Computed values

Q: What does PBE give for the (100) tetragonal GaAl<sub>2</sub>SbAs<sub>2</sub> surface (I-4m2) (8.4 Å film)?
A: The calculated lowest direct bandgap is 1.052 eV.

Q: What does LDA give for a neutral S interstitial in HfZrS4 (P2/m) (24-atom cell, from the pure elements) (remark: doubtful: it includes the strain energy of another functional's geometry)?
A: The defect formation enthalpy ΔH<sub>f</sub> is 0.68 eV.

Task: estimate the r2SCAN result for a sheet of Ga8Se5S3.
Answer: a 3.701 Å, cell parameter along the b axis 12.81 Å, nearest-neighbor distance averaged over all atoms 2.390 Å, distance between the outermost atomic planes 4.838 Å and mean bond length at the S site for 3-fold coordination 2.350 Å

Q: What does MACE-MPA-0 (machine-learned potential) give for the (10-11) rhombohedral AgAl<sub>4</sub> surface (R-3m) (10.0 Å film)?
A: The surface energy is 0.86 J/m2.

Task: estimate the PBEsol result for a Cs dopant on a K site (Cs<sub>K</sub>) in hieratite (K<sub>2</sub>SiF<sub>6</sub>) (1 in 8) (remark: doubtful: it includes the strain energy of another functional's geometry).
Answer: substitution energy 0.11 eV

Q: What does LDA give for the (010) surface of VCoSi (Pnma) (7.0 Å film)?
A: The workfunction is 4.98 eV.

Q: What does PBE give for the neutral P vacancy (V<sub>P</sub>) (next to 4 In) in tetragonal ordered In<sub>0.75</sub>Ga<sub>0.25</sub>P (P-4m2) (under +1.6% of biaxial strain in the (001) plane (on the ordered crystal's own axes), 32-atom cell, from the pure elements)?
A: The defect formation enthalpy ΔH<sub>f</sub> is 2.43 eV.

Q: What does r2SCANh give for a Si dopant on an Al site (Si<sub>Al</sub>) in trigonal InGaAlAs<sub>3</sub> (P3m1) (25% Si)?
A: The calculated occupied-unoccupied gap is 0.000 eV.